First-principles data

1. beta-cobalt, ↑↓↑↓ spin stacking of (001) planes: DFT-LDA (remark: doubtful: it includes the strain energy of another functional's geometry) relative energy (reference: run with ferromagnetic initial moments) 38.55 meV per Co atom
2. Co4NbTa in P-6m2, nonmagnetic calculation: LAK (remark: doubtful: it includes the strain energy of another functional's geometry) relative energy (reference: run with ferromagnetic initial moments) 381.9 meV per Co atom
3. Co4TaW in F-43m, nonmagnetic calculation: PW91 (remark: doubtful: it includes the strain energy of another functional's geometry) relative energy (reference: run with ferromagnetic initial moments) 3.81 meV per Co atom
4. Co3NZn in Pm-3m, nonmagnetic calculation: r2SCAN meta-GGA (remark: doubtful: it includes the strain energy of another functional's geometry) relative energy (reference: run with ferromagnetic initial moments) 204.7 meV per Co atom
5. CoAl in C2/m, no spin: DFT (PBEsol) (remark: doubtful: it includes the strain energy of another functional's geometry) relative energy (reference: run with ferromagnetic initial moments) -0.83 meV per Co atom